Calculated properties

| Crystal | System | Theory | Remark | Result |
|---|---|---|---|---|
| SO2 adsorbed on fluorinated monoclinic HfO2(-111), with 18.3 F per nm² | coverage 0.76 per nm², intact | r2SCAN+rVV10 | not checked against measurements; the surface is metastable, as it has a lower form; a bond of the surface opens | adsorption energy E_ads (negative = exothermic) -0.72 eV |
| neutral He atom interacting with a neutral Ba atom in vacuum | lowest electronic state found, relative to the separate atoms | scalar-relativistic Hartree-Fock | not checked against measurements | interatomic potential at 0.35 Å 676.0 eV; interatomic potential at 0.4 Å 492.4 eV; interatomic potential at 0.45 Å 370.9 eV; interatomic potential at 0.5 Å 286.0 eV; interatomic potential at 0.6 Å 176.1 eV; interatomic potential at 0.7 Å 111.1 eV |
| gas-phase reaction GaMe(OMe)2 → GaMe(OMe) + OMe | - | a collision-limit estimate on ωB97M-V//PBE0-D3(BJ) | not checked against measurements | maximum possible log10 k∞ at 200 °C, k∞ in s⁻¹ -22.0; maximum possible log10 k∞ at 300 °C, k∞ in s⁻¹ -14.8; maximum possible log10 k∞ at 400 °C, k∞ in s⁻¹ -9.8 |
| gaseous Mo(CH3NCH2)(N(CH3)2)3 | - | ωB97X-D3(BJ) | - | net dipole moment 1.30 D |
| Sn on free-standing 1L h-BN with an H-passivated single-ring hexavacancy, one H on each of its 6 edge atoms | - | RPBE on r2SCAN+rVV10 geometries | not checked against measurements; assumes that the spin changes freely | E_b for penetration through the sheet, from the landing site 1.00 eV |
| non-crystalline In-Zn oxide of metal composition In:Zn = 5:1 | In atom (bonded to 6 O; 3.80 Å from the defect) at an O vacancy (charge +2; the missing O was bonded to 1 In and 2 Zn; nearest metals In at 2.4 Å, Zn at 2.4 Å, Zn at 2.7 Å, In at 3.6 Å and In at 3.7 Å) | r2SCAN | such values missed their lab check, which had only other elements; a learned potential made the glass | indium-115 quadrupolar coupling C_Q -306 MHz; asymmetry η_Q of the quadrupole coupling tensor 0.36 |
| single Pd atom on suspended single-layer 1T-ZrS2 with one V_S in the top face | where it lands from below | r2SCAN+rVV10 | - | Bader charge on the Pd atom -0.15 e; Hirshfeld moment on Pd 0.00 μB; total magnetic moment 0 μB; nearest-neighbor Pd–S distance 2.32 angstrom; nearest-neighbor Pd–Zr distance 2.81 angstrom |
| the gas-phase dissociative ionization e⁻ + InFCl → InF⁺ + Cl + 2 e⁻ | - | CCSD(T)//ωB97X-D3(BJ) | not checked against measurements | 0 K thermochemical limit for the reaction 11.71 eV |
| a-SiBCN (8 at.% H, Si28B24N54C8H10 supercell) | reaction B-N + H2O → B-OH + H-N of one molecule with one B-N bond, mean over 3 typical bonds | PBE0-D3(BJ) on r2SCAN+rVV10 geometries | barely checked against measurements; the glass is a bond-switching model; this glass's gap and easiest reactions may be those of defects; probably about 0.2 eV too low, to judge by coupled cluster on molecules; many such bonds gave no path; at some sites the attacked bond doesn't fully break | relative TS energy ΔE_TS (w.r.t. the gas-phase reactant and guest-free glass) 0.95 eV; activation energy E_a from the lowest-energy pre-reaction state at the bond 1.56 eV |
| clean silicon (001) surface with a 2×1 reconstruction | reaction GeH4(g) → GeH3* + H* (dissociative adsorption; GeH3 goes to the Si atom and H to the As atom) at the two atoms of one dimer (bare Si and bare As), 2.36 nm² cell | HSE06-D3(BJ)//r2SCAN+rVV10 | not checked against measurements; its electronic state is in doubt; other bonds change too; the product isn't quite the equation's | energy of reaction, from isolated reactants to product 0.08 eV |
| bare Pd(111) following hydrogen adsorption, 7.6 × 10¹⁴ cm⁻² H added | 0.79 nm² cell | r2SCAN+rVV10 | its electronic state is in doubt; r2SCAN+rVV10's magnetism here may be an artefact | pre-modification mean Bader charge of surface Pd that becomes bonded to 1 added H -0.04 e; mean Bader charge of surface Pd bonded to 1 added H, after modification 0.01 e; d_bb(Pd–Pd), mean over intact back bonds, before modification, surface Pd bonded to 1 added H 2.754 angstrom; mean bond distance from surface Pd carrying 1 added H to its back-bonded Pd neighbours, intact bonds, after modification 2.751 angstrom |
| gaseous MoO2(OH)2 | name: dihydroxodioxomolybdenum | PBE0-D3(BJ)//ωB97X-D3(BJ) | not checked against measurements | vertical ionization energy 11.27 eV; adiabatic ionization potential 10.72 eV; vertical electron affinity EA_v 0.31 eV; EA_ad 1.44 eV; anion vertical electron detachment energy (VEDE) 2.52 eV |
| one Sb atom on free-standing monolayer 1H-WS2 with a vacancy of one W and all its six S neighbours | where it lands | r2SCAN+rVV10 | this method missed its lab check | vertical distance from the sheet midplane 0.00 angstrom |
| F-covered α-cristobalite SiO2(101) (4.9 F atoms/nm²) | recoil ejection of O from the surface, kick along the outward normal to the O atom, which has 2 O-Si bonds to the surface and lies 1.42 Å below the highest atom, 1.63 nm² cell at 0 K | r2SCAN | - | mean length of its O-Si bonds to the surface (before the kick) 1.61 Å; Bader effective charge of the struck oxygen atom before momentum transfer -1.61 e; average Bader charge on the bonded Si neighbours prior to recoil 3.24 e |
| an isolated pair of neutral Cr and Au atoms | lowest electronic state found | scalar-relativistic r2SCAN | - | energy of the highest occupied orbital at an internuclear distance of 0.7 Å -4.15 eV; energy of the highest occupied orbital at an internuclear distance of 0.8 Å -3.42 eV; energy of the highest occupied orbital at an internuclear distance of 0.9 Å -3.36 eV; energy of the highest occupied orbital at an internuclear distance of 1 Å -3.68 eV; energy of the highest occupied orbital at an internuclear distance of 1.1 Å -4.14 eV; energy of the highest occupied orbital at an internuclear distance of 1.2 Å -4.00 eV |
| substitutional Ru on one Si site 5.1 Å below the Si-terminated PtSi(011) surface | axes b < a < c, Ru relaxes off the site | RPBE on rescaled rev-vdW-DF2 geometries | the same calculation in rev-vdW-DF2 missed its lab check on pure metals | formation energy of substitutional Ru on the Si site (referenced to the elemental solids) 2.33 eV |
| non-crystalline InGaZnO4 | In atom (bonded to 5 O; 2.61 Å from the defect) at interstitial H (charge +1; as a hydroxyl; nearest metals Zn at 2.2 Å, Ga at 2.3 Å, In at 2.4 Å, In at 2.6 Å and Zn at 2.7 Å) | r2SCAN | not checked against measurements; a learned potential made the glass; without the cell's charged background, about 0.2 eV higher per unit of positive charge; with the core hole its sign may differ | In 1s XPS binding energy shift (initial-state approximation) referenced to the mean of all In sites in the defect-free film 0.28 eV; ΔE_B(In 1s, initial state) with respect to the same site in the defect-free cell 0.17 eV |
| amorphous In-Ga-Zn-O (In:Ga:Zn = 1:3:2) | Ga atom (bonded to 4 O; 3.05 Å from the defect) at interstitial H (charge -1; as a hydroxyl; nearest metals Ga at 2.4 Å, In at 2.7 Å, In at 2.8 Å, Ga at 3.1 Å and Zn at 3.4 Å) | r2SCAN | such values missed their lab check; a learned potential made the glass; metals trap two of the electrons, and in HSE06 such forms are almost never as stable as charge +1 | ⁷¹Ga quadrupole coupling constant (C_Q) 10.7 MHz; asymmetry η_Q of the quadrupole coupling tensor 0.45 |
| (2×1) phase of H-covered Si(001) | band of the Si-B stretch of BH2 bonded to two Si (mixed with the wag of BH2 bonded to two Si; motion of the slab's own bonds; the higher in wavenumber of 2 such; one mode per cell) at the reacting site after the step BH3(g) + H* → BH2* + H2(g) (at a surface Si atom), 2.4 nm² cell | r2SCAN+rVV10 | not checked against measurements; this method's intensities are noisy on Si and Ge, and weak ones by twofold or more; the product may have lower forms | infrared band strength per cell for out-of-plane polarisation 0.4 km/mol |
| free-standing (011) slab of polar orthorhombic (Pca21) Hf0.5Zr0.5O2 with 8 cation layers | polar axis c, Hf and Zr in alternate planes, with 2 × (OH⁻ added on the positive face and H⁺ added on the negative face) per 37 Å² cell | r2SCAN+rVV10 | not checked against measurements | CN_eff (cation layer 1 from the polarization's positive face) 5.5; CN_eff (cation layer 2 from the polarization's positive face) 6.5; CN_eff (cation layer 3 from the polarization's positive face) 6.6; CN_eff (cation layer 4 from the polarization's positive face) 6.9; CN_eff (cation layer 5 from the polarization's positive face) 7.0; CN_eff (cation layer 6 from the polarization's positive face) 6.8 |
| reaction Co(CH3CH(CH2)CH3)Cl* + H* → CoCl* + CH3CH(CH3)CH3* on Al/Co-terminated CoAl(110) | - | r2SCAN+rVV10//rev-vdW-DF2 | the same calculation in rev-vdW-DF2 missed its lab check; the energy of spin polarization is rev-vdW-DF2's; the program warned about an electronic state; may be too high, as its change with spin is borrowed; the slab's lower magnetic state isn't used | E_a relative to separately adsorbed reactants 1.19 eV |
| Sn-doped antipolar orthorhombic Pbca Hf0.5Zr0.5O2 with 18.8% of the cation sites occupied by Sn | stress-free, one quasi-random Hf13Zr13Sn6O64 cell | r2SCAN | not checked against measurements | calculated electronic band gap (counting any defect levels) 4.0 eV |
| gas-phase dissociative electron attachment e⁻ + W(NtBu)2 → W(NtBu) + NtBu⁻ | - | PBE0-D3(BJ)//ωB97X-D3(BJ) | not checked against measurements | 0 K thermochemical limit for the reaction 5.12 eV |
| neutral K atom interacting with a neutral Y atom in vacuum | lowest electronic state found, relative to the separate atoms | scalar-relativistic PBE0 | not checked against measurements | interatomic potential at 2 Å 4.287 eV; interatomic potential at 2.2 Å 2.231 eV; interatomic potential at 2.4 Å 1.166 eV; interatomic potential at 2.6 Å 0.562 eV; interatomic potential at 2.8 Å 0.198 eV; interatomic potential at 3 Å -0.012 eV |